Computed values

r²SCAN gives rhombohedral As1 Ba2 Ga1 Pd6 (R-3m, no. 166) (-1.5% uniaxial strain along [0001], other dimensions held) (remark: doubtful: the average over energy may be far from the value at the Fermi level itself, and can even change the other way) a D(E) averaged from about 0.2 eV below to about 0.2 eV above EF of 0.280 states/eV per atom.

LDA gives orthorhombic trifluorophosphine (PF3) (Ama2, no. 40) (at 2 GPa) a calculated band gap of 5.50 eV.

GGA-PBEsol gives orthorhombic Cr1 Sb2 Ti6 (Amm2, no. 38) (+1% uniaxial strain along [001]) a D(E) averaged from about 0.2 eV below to about 0.2 eV above EF of 1.086 states/eV per atom, a ΔE vs. the undeformed cell of 0.117 meV per atom and a uniaxial normal stress (compression negative) of 0.606 GPa.

PET-OMAD-S (machine-learned potential) predicts that trigonal B2 In1 N2 P1 (P3m1, no. 156) has an E_f of -0.06 eV per atom.

PBEsol+DMFT gives MnCo2Pb (Fm-3m) (+0.75% uniaxial strain along [001]) a calculated band gap of 0.00 eV.

MACE-MPA-0 (machine-learned potential) gives tetragonal In2 La4 O1 (I4/mmm, no. 139) a stiffness matrix element C44 of 13.47 GPa, a Poisson's ratio from the Hill-averaged bulk and shear moduli of 0.322, a polycrystalline longitudinal elastic wave velocity vl of 3.510 km/s, a transverse wave speed cT in a polycrystalline solid of 1.800 km/s and a θD from the mean sound velocity of 194.2 K.

GGA-PBEsol predicts that trigonal Bi1 Cl6 Mn1 Rb1 (P312, no. 149) has a K0 of 15 GPa.

vdW-DF3-opt2 gives triclinic C4 N5 Se3 (P-1, no. 2) (at 4.5 GPa) a D(E) averaged from about 0.4 eV below to about 0.4 eV above EF of 0.148 states/eV per atom.

GGA-PBEsol predicts that γ-tellurium dioxide (+2% uniaxial strain along [001], other dimensions held) has a harmonic mean of the directional hole effective masses of 3.300 m_e, a median optical excitation energy of 5.925 eV, a ΔE vs. the undeformed cell of 0.599 meV per atom and a uniaxial normal stress (compression negative) of 0.941 GPa.

PET-OMat-S (machine-learned potential) gives ZrSi4C5 (R3m) a volume of 11.6 A^3/atom.

GGA-PBEsol predicts that trigonal Ni1 Ti1 (P31m, no. 157) (+2% uniaxial strain along [0001], other dimensions held) (remark: doubtful: the average over energy may be far from the value at the Fermi level itself, and can even change the other way) has a D(E) averaged from about 0.4 eV below to about 0.4 eV above EF of 1.177 states/eV per atom.

r²SCAN+SOC gives tetragonal Fe1 Ga1 Mn2 (P4/mmm, no. 123) a D(E) averaged from about 0.2 eV below to about 0.2 eV above EF of 0.684 states/eV per atom, a largest on-site spin moment of 2.812 μB and a maximum magnitude of the site-projected orbital moment of 0.028 μB.

PET-MAD-S 1.6 (machine-learned potential) predicts that Mg2Cd2S2TeSe (P4/mmm) has a Voigt–Reuss–Hill shear modulus of 35.19 GPa, a Young's modulus E in the Hill approximation of 89.80 GPa, a stiffness matrix element C11 of 119.0 GPa, a stiffness matrix element C12 of 43.04 GPa, a stiffness matrix element C13 of 40.98 GPa and a stiffness matrix element C33 of 112.9 GPa.

HSE gives FeCo3Au3 (Cm) a calculated band gap of 0.00 eV.

MACE-MPA-0 (machine-learned potential) predicts that rhombohedral Al1 Mo3 Nb3 Ta1 (R3, no. 146) (-1.5% biaxial strain in the (11-20) plane) has a volume of 16.8 A^3/atom.

PET-OMat-S (machine-learned potential) gives orthorhombic Rh2 Ru3 Sc6 (Immm, no. 71) a Voigt–Reuss–Hill shear modulus of 36.89 GPa, a Young's modulus E in the Hill approximation of 99.88 GPa, a Poisson's ratio from the Hill-averaged bulk and shear moduli of 0.354, a polycrystalline longitudinal elastic wave velocity vl of 4.990 km/s, a transverse wave speed cT in a polycrystalline solid of 2.375 km/s and a θD from the mean sound velocity of 303.6 K.